Calculated properties

FeNi4Pt in Amm2, no. 38; PET-OMat-S (machine-learned potential); shear modulus (Hill average) 92.38 GPa; Young's modulus (Hill average) 237.3 GPa; highest zone-centre vibration of the computed cell 268.2 cm⁻¹; Poisson's ratio (Hill average) 0.284; longitudinal speed of sound in a polycrystal 5.193 km/s; transverse speed of sound in a polycrystal 2.850 km/s